formula	space group	case	method	computed energy gap [eV]
RuSbAs	Pmn2$_1$	in the NiSbAs lattice	HSE	0.00
CsHgF	P4/nmm	-	SCAN	1.18